Li6VBr8 (#225) was studied in DFT-PBEsol, where its calculated E_gap equals 1.20 eV.

SnSi5 (#10) was studied in DFT-PBE, where its a-axis lattice constant equals 5.641 angstrom, its lattice constant b equals 3.997 angstrom and its lattice parameter c equals 12.02 angstrom.

Within PBE+D3(BJ), a (110) slab of LaSO (#64) (film 8.2 angstroms in thickness) is found to have an E_vac − E_VBM of 3.79 eV.

Within rev-vdW-DF2, Br substituting for Se (next to 3 W) in WMo3Se2Te6 (P3m1) (1 in 6) is found to have a substitution energy E_sub of 0.95 eV.